Calculated properties

Crystal & Space group & System & Theory & Theoretical smallest valence-to-conduction band separation at the same k-point [eV] \\
\hline
PbThF6 & P-6 & - & r²SCAN+rVV10 & 5.98 \\
Tl2Ti(BO3)2 & R-3, #148 & without spin polarization & r²SCAN+rVV10 & 2.37 \\
Ca2PH & R-3m, #166 & - & HSE06 & 2.12 \\
TaO2I & Cmcm, #63 & - & r²SCAN+rVV10 & 1.25 \\